Calculated properties

Sn2Pd2ScLa in P-3m1 by r2SCAN meta-GGA → K_0 92 GPa